First-principles data

Crystal & Space group & System & Functional & Remark & Result \\
\hline
PtS$_{2}$O$_{8}$ & C2/m, #12 & - & evGW0@r2SCAN & - & calculated band gap 5.2 eV \\
CrGeS2 & R-3m & - & DFT (LDA) & not the ground state & net moment 0.7 μB/atom \\
Ti$_{2}$Ag$_{2}$InGa & P$\bar{6}$m2, #187 & - & DFT (r2SCAN) & - & resistivity times mean free path, ρλ (along c) 5.324 10⁻¹⁶ Ω m² \\
MgZr$_{3}$ & Pm$\bar{3}$m, #221 & - & PBEsol+SOC & - & volume 22 Å³/atom \\
Cd4HgSe5 & I-4m2 & - & DFT-PBEsol & - & volume 28 Å³/atom \\
NbTi$_{2}$InB & P4/mmm, #123 & on the lattice of HfTi2InB & HISS & - & density of states within about 0.2 eV of the Fermi level 0.531 states/eV per atom \\
V$_{3}$Se$_{2}$ & I4/mmm, #139 & - & PBEsol+DMFT & - & calculated band gap 0.0 eV \\
RbI$_{2}$ & C2/m, #12 & - & DFT-PBEsol & - & mean distance from the Rb site to its 9 nearest neighbours 3.832 Å \\
SrPt$_{2}$ & Fd$\bar{3}$m, #227 & - & DFT (r2SCAN) & - & density of states within about 0.2 eV of the Fermi level 0.633 states/eV per atom \\
CdZn$_{4}$S$_{2}$Te$_{3}$ & R3m, #160 & - & hybrid DFT (HSE06) & - & calculated smallest direct gap 1.343 eV \\
Ba2ZrGeO6 & Fm-3m & on the lattice of Ba2ZrSnO6 & revPBE0 & - & calculated band gap 5.3 eV \\
Sc2Se2Te & Immm & +0.5% biaxial strain in the (100) plane & PET-OMat-S (machine-learned potential) & - & volume 27 Å³/atom \\
BaLi$_{2}$Se$_{2}$ & I4/mmm, #139 & - & hybrid DFT (HSE06) & - & energy of formation -1.7 eV/atom \\
Ru$_{7}$Rh$_{2}$ & P$\bar{3}$1m, #162 & - & r2SCAN+SOC & - & calculated band gap 0.0 eV \\
KTiO$_{3}$ & C2/m, #12 & on the lattice of KHfO3 & HSEsol+SOC & - & calculated smallest direct gap 3.239 eV \\
NaTbO2 & I41/amd & -1% biaxial strain in the (001) plane & DFT (r2SCAN) & - & lowest optical phonon at the zone centre (negative if imaginary) 67.83 cm⁻¹ \\
MgAg$_{2}$SiTe$_{4}$ & I$\bar{4}$2m, #121 & -3% biaxial strain in the (100) plane & DFT (r2SCAN) & - & energy relative to the unstrained cell 7.740 meV/atom; mean in-plane stress, positive in tension -1.332 GPa \\
HgGa$_{4}$P$_{4}$Se & R3m, #160 & +1.5% biaxial strain in the (0001) plane, other dimensions held & optB86b-vdW & - & calculated smallest direct gap 0.550 eV \\
Rb$_{3}$Ag$_{3}$Sb$_{2}$ & R$\bar{3}$m, #166 & - & WC & - & calculated band gap 1.3 eV \\
Ta$_{2}$WCu & Fm$\bar{3}$m, #225 & - & PET-OMat-S (machine-learned potential) & - & volume 16 Å³/atom \\
MgZn5O6 & P3m1 & - & DFT-PBEsol & - & calculated band gap 1.0 eV \\
CuIn$_{2}$AsTe$_{2}$ & I$\bar{4}$m2, #119 & - & DFT-PBEsol & - & shear modulus (Hill average) 22.29 GPa; Young's modulus (Hill average) 58.56 GPa; elastic constant C11 86.70 GPa; elastic constant C12 27.52 GPa; elastic constant C13 42.80 GPa; elastic constant C33 71.90 GPa \\
BaCa$_{2}$Bi$_{2}$ & P$\bar{3}$m1, #164 & - & DFT (LDA) & without LO-TO splitting & top optical phonon 176 cm-1 \\
SrPb$_{2}$Bi & P4/mmm, #123 & - & LDA (VWN) & doubtful & density of states within about 0.2 eV of the Fermi level 0.565 states/eV per atom \\
Zr6CB5 & P4/mmm & - & TM & - & calculated band gap 0.0 eV \\
Ba3SrBi2O & Immm & - & DFT (r2SCAN) & doubtful: the cell and its end members may not have kept one structure & energy of mixing from Ba4Bi2O and Sr4Bi2O in the I4/mmm structure -14.85 meV/atom \\
InGa2P3 & I-4m2 & -2.4% biaxial strain in the (001) plane & DFT (r2SCAN) & - & energy relative to the unstrained cell 10.86 meV/atom; mean in-plane stress, positive in tension -3.348 GPa \\
Be$_{2}$SeTe & I$\bar{4}$2d, #122 & - & r2SCAN+D3(BJ) & - & hole mass (harmonic mean over directions) 0.420 m_e \\
InSiS$_{3}$ & P$\bar{3}$1m, #162 & - & HSE06+D3 & - & lattice constant a 6.190 Å; lattice constant c 6.707 Å; density 3.568 g/cm³; mean distance to the nearest neighbour 2.235 Å \\
VTaC$_{2}$ & P4mm, #99 & - & BEEF-vdW & - & energy of formation -0.5 eV/atom \\
La$_{2}$AsS & P4/mmm, #123 & - & DFT-PBEsol & - & calculated band gap 0.0 eV \\
MgSiSb$_{2}$ & Cm, #8 & - & optB88-vdW & - & calculated band gap 0.0 eV \\